Computed values

Formula, Space group, System, Functional, Remark, Formation enthalpy [eV per atom]
AuCu3Br4, I4/mmm, -, GGA-PBE, -, -0.06
GeSSe, C2/m, -, PET-MAD-S 1.6+D3(BJ) (machine-learned potential), -, -0.27
NaAgHgTe2, P-4m2, -, r²SCAN, doubtful: it includes the strain energy of another functional's geometry, -0.38
B2AlAs3, P3m1, -, SCAN, doubtful: it includes the strain energy of another functional's geometry, -0.05
NiLi6Cl8, Fm-3m, -, DFT-LDA, -, -1.77
CaBaF4, R-3m, -, PET-MAD-S 1.6 (machine-learned potential), -, -4.19
HfCoNi2Si4, Pm, -, WC, doubtful: it includes the strain energy of another functional's geometry, -0.51
TaTiHf2O8, P2, -, WC, doubtful: it includes the strain energy of another functional's geometry, -3.20
BiGaO2Te, I4mm, -, MACE-MPA-0 (machine-learned potential), -, -0.98
Nb2SnBaO6, P4/mmm, -, GGA-PBEsol, -, -2.49
GaIn2As3, I-4m2, -, GGA-PBEsol, -, -0.22
SnSi5, P3m1, -, GGA-PBEsol, -, 0.10
Sn2Ag3Ni3, Pmm2, -, DFT-LDA, -, 0.02
MoSeTe, -, sheet, GGA-PBEsol, -, -0.47
InCuO, Pma2, -, r²SCAN, doubtful: it includes the strain energy of another functional's geometry, -0.54
SbBr4, Cmmm, -, PBE+D3(BJ), -, -0.68
InAlGa2AsSb3, Cm, -, GGA-PBEsol, -, -0.13
TaNb4P5, R-3m, -, GGA-PBE, -, -0.60
GaZnMn6C2, P4/mmm, -, GGA-PBE, doubtful: it includes the strain energy of another functional's geometry, -0.07
TiMoPt3Co3, P-4m2, -, GGA-PBE, doubtful: it includes the strain energy of another functional's geometry, -0.29
BST 50/50, Amm2, -, SevenNet-0 (machine-learned potential), -, -2.97
GaAlPAs, Cm, -, LAK, doubtful: it includes the strain energy of another functional's geometry, -0.59
CaCoV3O10, P-1, -, PBE+U, -, -2.30
In8P3As5, R3m, -, DFT-LDA, doubtful: it includes the strain energy of another functional's geometry, -0.19
TiZrBa2O6, P4/mmm, -, r²SCAN, -, -3.54
SnGe2S3, Immm, -, GGA-PBEsol, -, -0.33
Cr2PbGeO6, P4mm, -, r²SCAN, doubtful: it includes the strain energy of another functional's geometry, -1.67
MgBaLi4Si2, Pmm2, -, MACE-MPA-0 (machine-learned potential), doubtful: it relaxed to a cell whose proportions differ from the given one's by over 8%, -0.19
VCoRuSi6, P3m1, -, optB86b-vdW, doubtful: it includes the strain energy of another functional's geometry, -0.25
Ga8CuLu2, P4/mmm, -, GGA-PBEsol, doubtful: it includes the strain energy of another functional's geometry, -0.41
WMo2S6, -, sheet, GGA-PBEsol, -, -0.96
NiDy3Si2, Pnma, -, GGA-PBE, -, -0.74